Calculated properties

TiSnS4 (P-3m1), -2.4% biaxial strain in the (0001) plane by PBE+D3(BJ) (remark: without LO-TO splitting) => highest phonon wavenumber at q = 0 (without LO–TO splitting) 390 cm-1
GaIn$_5$N$_6$ (R3, rhombohedral) by SevenNet-l3i5 (machine-learned potential) (remark: without LO-TO splitting) => highest phonon wavenumber at q = 0 (without LO–TO splitting) 568 cm-1